- Zr$_{2}$TiS$_{3}$Se$_{3}$ (space group #146), ε = +1% along [11$\bar{2}$0], all other strain components zero: DFT (LDA) theoretical smallest direct gap 0.570 eV
- Cd$_{5}$ZnS$_{2}$Te$_{4}$ (space group #8): DFT-r2SCAN theoretical smallest direct gap 0.959 eV
- half-Heusler TiPtGe: DD-r²SCANH theoretical smallest direct gap 2.334 eV
- CoI3 (space group C2/m), +0.8% uniaxial strain along [010]: DFT-HSE06 theoretical smallest direct gap 1.719 eV
- HfSn$_{4}$Se$_{10}$ (space group #164), -1% biaxial strain parallel to (0001): HSE06@PBE theoretical smallest direct gap 1.594 eV
- ScInGaAlAs$_{4}$ (space group #6), at a pressure of 2 GPa: PBE0 theoretical smallest direct gap 2.161 eV
- ordered AlP$_{0.4}$As$_{0.4}$Sb$_{0.2}$ (space group #160), lattice fixed to that of Ga$_{5}$P$_{2}$As$_{2}$Sb: HSEsol theoretical smallest direct gap 1.468 eV
- Mg2ZrTiO6 (space group R3), -1.2% biaxial strain in the (11-20) plane: DFT-HSE06 theoretical smallest direct gap 5.282 eV
- Cu$_{2}$ZnSiS$_{2}$Se$_{2}$ (space group #42), at a pressure of 8 GPa: DFT-HSE06 theoretical smallest direct gap 2.377 eV, hole mass (harmonic mean over directions) 0.462 m_e
- AsFBr2 (space group Cm), on the lattice of AsFCl2: HSE06+D3(BJ) (remark: doubtful: it relaxed to a cell whose proportions differ from the given one's by over 8%) theoretical smallest direct gap 4.231 eV, hole mass (harmonic mean over directions) 1.224 m_e
- As4S3Te3, sheet, +3% biaxial strain in its plane: DFT-PBEsol theoretical smallest direct gap 0.979 eV
- Sn2GeS6 (space group R-3), on the lattice of Sn2GeSe6: rev-vdW-DF2 theoretical smallest direct gap 0.734 eV